First-principles data

## Sc3Pt2Au (space group P4/mmm), neutral Sc-on-Pt antisite, 24-atom cell, from the pure elements
OFR2 results
remark: doubtful: it includes the strain energy of another functional's geometry
E_form: 2.60 eV

## paraelectric SbSI
r2SCAN+D3(BJ) results
computed maximum gap around the Fermi energy: 1.923 eV
computed gap between the highest occupied and lowest unoccupied levels: 1.923 eV
measured: optical gap = 1.95 eV (paraelectric, 300 K, optical absorption edge)

## cubic Pt₃In₇ (space group Im3̄m, cubic)
r²SCAN results
electronic density of states near the Fermi level (within about 0.4 eV): 0.239 states/eV per atom

## AuAl8 (space group I4/mmm), (100) surface, 8.5 Å film
GGA-PBEsol results
work function: 3.96 eV